| Crystal | Symmetry | Method | r2SCAN phonon thermal conductivity in the a direction at 300 K from Boltzmann transport theory [W/(m·K)] | κ_ph(300 K) parallel to b from the Peierls–Boltzmann equation at the r²SCAN level [W/(m·K)] | c-axis lattice thermal conductivity at 300 K from the Boltzmann transport equation with r2SCAN [W/(m·K)] | Phonon mean free path at 50% cumulative lattice thermal conductivity at 300 K (BTE, r2SCAN) [nm] | κ_L (avg., isotopically pure, 300 K, r2SCAN-BTE) [W/(m·K)] | Proportion of heat-carrying phonon scattering due to four-phonon interactions in an r2SCAN BTE calculation at 300 K [%] |
|---|---|---|---|---|---|---|---|---|
| GaIn₃LiP₃STe | P2, #3 | r2SCAN+rVV10 | 11.88 | 11.36 | 4.76 | 150.4 | 9.55 | 13.8 |